Calculated properties

At the PBEsol on rescaled r²SCAN geometries level, the O_i–P_Cu defect pair in Cu in Fm-3m, no. 225 (108-site supercell, pair separation 3.98 Å, 1 common host neighbor, O coordinated by 6 Cu) (remark: not checked against measurements; may not be converged with the k-mesh) shows an E_bind (> 0 attractive, < 0 repulsive) of -0.006 eV. At the RPBE on r²SCAN+rVV10 geometries level, Mn adatom on a free-standing 1H-MoTe2 monolayer with a V_Te2 column vacancy (top and bottom Te of the same column missing) (remark: the same calculation in r2SCAN+rVV10 missed its lab check) shows an adsorption energy at the most stable site, relative to the isolated atom (positive = bound) of 2.38 eV, an energy at the penetration transition state, referenced to the free atom of -1.40 eV, a most favorable site energy, adatom on the perfect sheet as reference of -2.20 eV and an energy change from an adatom on the pristine sheet to the transition state for crossing the sheet of -1.23 eV. At the r²SCAN+rVV10 level, K single atom + V_Se(top) + V_Se(bottom), nearest pair, in free-standing 1T-PtSe2 monolayer (remark: this method missed its lab check) shows an adsorption energy at the most stable site, relative to the isolated atom (positive = bound) of 3.19 eV, an energy at the penetration transition state, referenced to the free atom of -0.64 eV, an E_f at the lowest-energy site (μ_K = bulk K) of -2.27 eV, an E_TS for penetration vs. bulk K of 0.28 eV, a most favorable site energy, adatom on the perfect sheet as reference of -1.15 eV and an energy change from an adatom on the pristine sheet to the transition state for crossing the sheet of 1.39 eV. At the RPBE on rescaled r²SCAN geometries level, the Ta-O pair (Ta on Al's site and interstitial O) in Al in Fm-3m (108-site supercell) (remark: not checked against measurements; takes r2SCAN's k-mesh correction, which is too large for this functional; the interaction reaches far, so further shells and periodic images may matter) shows a maximum binding energy among the configurations examined (attraction positive) of 0.110 eV. According to r²SCAN+rVV10, a single Na atom on unsupported pristine trigonal-prismatic (1H) monolayer MoS2 at 2% equibiaxial tensile strain (remark: this method missed its lab check) has an adsorption energy at the most stable site, relative to the isolated atom (positive = bound) of 1.83 eV, an energy at the penetration transition state, referenced to the free atom of 5.04 eV, an E_f at the lowest-energy site (μ_Na = bulk Na) of -0.69 eV and an E_TS for penetration vs. bulk Na of 6.17 eV. According to RPBE on r²SCAN+rVV10 geometries, single Cs atom on freestanding pristine monolayer 1T-ZrS2 (remark: the same calculation in r2SCAN+rVV10 missed its lab check) has an adsorption energy at the most stable site, relative to the isolated atom (positive = bound) of 2.67 eV. According to RPBE on r²SCAN+rVV10 geometries, Mn single atom + V_Se(top) in free-standing 1H-WSe2 monolayer (remark: the same calculation in r2SCAN+rVV10 missed its lab check) has an adsorption energy at the most stable site, relative to the isolated atom (positive = bound) of 2.66 eV, an energy at the penetration transition state, referenced to the free atom of 0.54 eV, a most favorable site energy, adatom on the perfect sheet as reference of -2.75 eV and an energy change from an adatom on the pristine sheet to the transition state for crossing the sheet of 0.45 eV. At the r²SCAN+rVV10 level, single Sr atom on freestanding pristine monolayer 1T-SnS2 (remark: this method missed its lab check) shows an adsorption energy at the most stable site, relative to the isolated atom (positive = bound) of 4.44 eV, an energy at the penetration transition state, referenced to the free atom of -1.60 eV, an E_f at the lowest-energy site (μ_Sr = bulk Sr) of -2.46 eV and an E_TS for penetration vs. bulk Sr of 0.37 eV. According to rev-vdW-DF2 on r²SCAN+rVV10 geometries, Sb single atom + V_S(top) in free-standing 1H-MoS2 monolayer (remark: the same calculation in r2SCAN+rVV10 missed its lab check) has an adsorption energy at the most stable site, relative to the isolated atom (positive = bound) of 3.35 eV, an energy at the penetration transition state, referenced to the free atom of 4.26 eV, a most favorable site energy, adatom on the perfect sheet as reference of -2.85 eV and an energy change from an adatom on the pristine sheet to the transition state for crossing the sheet of 4.76 eV. According to HSE06+rVV10 on r²SCAN+rVV10 geometries, Cd adatom on free-standing monovacancy graphene (one C atom missing) (remark: the same calculation in r2SCAN+rVV10 missed its lab check) has an adsorption energy at the most stable site, relative to the isolated atom (positive = bound) of 0.53 eV, an energy at the penetration transition state, referenced to the free atom of 3.58 eV, a most favorable site energy, adatom on the perfect sheet as reference of -0.35 eV and an energy change from an adatom on the pristine sheet to the transition state for crossing the sheet of 3.75 eV. According to r²SCAN+rVV10 on rev-vdW-DF2 geometries, Rh single atom + V_S(top) in free-standing 1H-NbS2 monolayer (remark: this method missed its lab check; noisy, as this method makes the sheet falsely magnetic) has an adsorption energy at the most stable site, relative to the isolated atom (positive = bound) of 5.08 eV, an energy at the penetration transition state, referenced to the free atom of -3.26 eV, a most favorable site energy, adatom on the perfect sheet as reference of -0.96 eV and an energy change from an adatom on the pristine sheet to the transition state for crossing the sheet of 0.86 eV. At the HSE06-D3(BJ) on r²SCAN+rVV10 geometries level, Se/SiO2 (one atom on a pristine free-standing hexagonal bilayer) (remark: barely checked against measurements) shows an adsorption energy at the most favorable site (isolated-atom reference, positive if exothermic) of 0.21 eV. According to rev-vdW-DF2 on r²SCAN+rVV10 geometries, Mo single atom + V_Se(top) in free-standing 1H-WSe2 monolayer (remark: the same calculation in r2SCAN+rVV10 missed its lab check) has an adsorption energy at the most stable site, relative to the isolated atom (positive = bound) of 4.21 eV and a most favorable site energy, adatom on the perfect sheet as reference of -3.38 eV. At the HSE06+rVV10 on r²SCAN+rVV10 geometries level, one cobalt atom on a free-standing, defect-free graphene sheet (remark: the same calculation in r2SCAN+rVV10 missed its lab check) shows an adsorption energy at the most stable site, relative to the isolated atom (positive = bound) of 0.27 eV and an energy at the penetration transition state, referenced to the free atom of 8.65 eV. At the RPBE on r²SCAN+rVV10 geometries level, single Pd atom on defective monolayer h-BN (free-standing, single B vacancy) (remark: the same calculation in r2SCAN+rVV10 missed its lab check) shows an adsorption energy at the most stable site, relative to the isolated atom (positive = bound) of 4.97 eV, an energy at the penetration transition state, referenced to the free atom of -3.32 eV, a most favorable site energy, adatom on the perfect sheet as reference of -4.49 eV and an energy change from an adatom on the pristine sheet to the transition state for crossing the sheet of -2.84 eV. According to RPBE on r²SCAN+rVV10 geometries, one Rh atom on free-standing monolayer 1H-WS2 with two neighbouring S vacancies in the upper face (remark: the same calculation in r2SCAN+rVV10 missed its lab check) has an adsorption energy at the most stable site, relative to the isolated atom (positive = bound) of 4.15 eV, an energy at the penetration transition state, referenced to the free atom of 0.07 eV, a most favorable site energy, adatom on the perfect sheet as reference of -2.10 eV and an energy change from an adatom on the pristine sheet to the transition state for crossing the sheet of 2.12 eV. According to rev-vdW-DF2, Bi adatom on a free-standing 1H-NbS2 monolayer with a V_S2 column vacancy (top and bottom S of the same column missing) (remark: the same calculation in r2SCAN+rVV10 missed its lab check) has an adsorption energy at the most stable site, relative to the isolated atom (positive = bound) of 3.40 eV, an energy at the penetration transition state, referenced to the free atom of -1.30 eV, an E_f at the lowest-energy site (μ_Bi = bulk Bi) of -0.62 eV, an E_TS for penetration vs. bulk Bi of 1.48 eV, a most favorable site energy, adatom on the perfect sheet as reference of -0.56 eV and an energy change from an adatom on the pristine sheet to the transition state for crossing the sheet of 1.54 eV. At the PBEsol on rescaled r²SCAN geometries level, the Ti-C pair (Ti on Al's site and interstitial C) in CuAl2 in I4/mcm (θ phase structure, 96-site supercell, 4.62 Å apart, sharing 1 host neighbour, C beside 4 Al) (remark: not checked against measurements; the interaction reaches far, so further shells and periodic images may matter) shows an E_bind (> 0 attractive, < 0 repulsive) of 0.144 eV. According to rev-vdW-DF2 on r²SCAN+rVV10 geometries, one iron atom on free-standing graphene with a single carbon vacancy whose 3 rim atoms are replaced by nitrogen (remark: the same calculation in r2SCAN+rVV10 missed its lab check) has an adsorption energy at the most stable site, relative to the isolated atom (positive = bound) of 4.63 eV, an energy at the penetration transition state, referenced to the free atom of -2.99 eV, a most favorable site energy, adatom on the perfect sheet as reference of -4.08 eV and an energy change from an adatom on the pristine sheet to the transition state for crossing the sheet of -2.45 eV. According to rev-vdW-DF2 on r²SCAN+rVV10 geometries, one strontium atom on free-standing monolayer 1H-MoS2 with a vacancy of one molybdenum and all its six sulfur neighbours (remark: the same calculation in r2SCAN+rVV10 missed its lab check; the empty opening is metastable) has an adsorption energy at the most stable site, relative to the isolated atom (positive = bound) of 5.18 eV, an energy at the penetration transition state, referenced to the free atom of -4.16 eV, a most favorable site energy, adatom on the perfect sheet as reference of -3.99 eV and an energy change from an adatom on the pristine sheet to the transition state for crossing the sheet of -2.97 eV. At the r²SCAN+rVV10 level, one Cu atom on free-standing graphene with a 555-777 divacancy (remark: this method missed its lab check) shows an adsorption energy at the most stable site, relative to the isolated atom (positive = bound) of 1.73 eV, an energy at the penetration transition state, referenced to the free atom of 1.63 eV, an E_f at the lowest-energy site (μ_Cu = bulk Cu) of 2.41 eV, an E_TS for penetration vs. bulk Cu of 5.77 eV, a most favorable site energy, adatom on the perfect sheet as reference of -1.10 eV and an energy change from an adatom on the pristine sheet to the transition state for crossing the sheet of 2.26 eV. According to rev-vdW-DF2 on r²SCAN+rVV10 geometries, one V atom on suspended single-layer 1H-WS2 with two vertically aligned S vacancies, one per face (remark: the same calculation in r2SCAN+rVV10 missed its lab check) has an adsorption energy at the most stable site, relative to the isolated atom (positive = bound) of 3.79 eV, an energy at the penetration transition state, referenced to the free atom of -0.84 eV, a most favorable site energy, adatom on the perfect sheet as reference of -1.59 eV and an energy change from an adatom on the pristine sheet to the transition state for crossing the sheet of 1.37 eV. According to r²SCAN+rVV10, one Zn atom on free-standing monolayer 1T-ZrS2 with one S vacancy in the upper face (remark: this method missed its lab check) has an adsorption energy at the most stable site, relative to the isolated atom (positive = bound) of 1.08 eV, an energy at the penetration transition state, referenced to the free atom of 0.56 eV, an E_f at the lowest-energy site (μ_Zn = bulk Zn) of 0.60 eV, an E_TS for penetration vs. bulk Zn of 2.25 eV, a most favorable site energy, adatom on the perfect sheet as reference of -0.75 eV and an energy change from an adatom on the pristine sheet to the transition state for crossing the sheet of 0.89 eV. At the r²SCAN+rVV10 level, a single Li atom on unsupported pristine trigonal-prismatic (1H) monolayer MoS2 at 2% equibiaxial tensile strain (remark: this method missed its lab check) shows an adsorption energy at the most stable site, relative to the isolated atom (positive = bound) of 2.23 eV and an E_f at the lowest-energy site (μ_Li = bulk Li) of -0.61 eV.